DFT results

transition-state theory on rev-vdW-DF2//r2SCAN+rVV10 run on bare W(110), reaction MoO2Cl2 → MoO2Cl* + Cl* at a full inhibitor layer of 3-hexyne (bound by hexyne → C6H9* + ½ H2; 3.4 per nm²), less one molecule per cell,, 1.48 nm² cell, gas at 10 Pa (remark: not checked against measurements; an unconfirmed saddle; the product can fall back, so it assumes a further step that takes 1 s; with estimated vibrations) finished: log10 of the net rate per site in s⁻¹, ignoring competing reactions (250 °C) = 2.5, log10 of the net rate per site in s⁻¹, ignoring competing reactions (400 °C) = 2.0, log10 of the net rate per site in s⁻¹, ignoring competing reactions (550 °C) = 1.6
r2SCAN run on amorphous phase of In-Ga-Zn-O with 2:2:1 cation stoichiometry, O atom (bonded to 3 In and 1 Ga at 1.88 to 2.43 Å), pristine, quenched model 7 (remark: such values missed their lab check; a learned potential made the glass) finished: quadrupole coupling C_Q of ¹⁷O = -3.22 MHz, field-gradient asymmetry η = 0.61
optB88-vdW//rev-vdW-DF2 run on BH2N(C(CH3)(NCH3))(CH3) adsorbed on Ir(111) (remark: the same calculation in rev-vdW-DF2 missed its lab check on binding energies; a bond is so stretched that an adsorbate may be little more than its pieces; some starts fell apart, so it may be short-lived) finished: harmonic free energy of adsorption at 10 Pa (200 °C) = -1.13 eV, harmonic free energy of adsorption at 10 Pa (300 °C) = -0.79 eV, harmonic free energy of adsorption at 10 Pa (400 °C) = -0.45 eV
harmonic transition-state theory on rev-vdW-DF2 run on elementary step Al(C2H5)2F* + * → Al(C2H5)F* + C2H5* on Al-terminated Al3Ta(110) (remark: this method missed its lab check on barriers) finished: log10 of the forward rate constant in s⁻¹ (200 °C) = 11.4, log10 of the forward rate constant in s⁻¹ (300 °C) = 11.9, log10 of the forward rate constant in s⁻¹ (400 °C) = 12.3, log10 of the backward rate constant in s⁻¹ (300 °C, per site at unit coverages) = 13.1, log10 of the reaction probability per collision from the gas (300 °C) = 0.0